Calculated properties

formula & space group & functional & r2SCAN gap without the coupling [eV] \\
\hline
Mg$_{2}$InSbO$_{6}$ & R3 & r²SCAN & 3.08 \\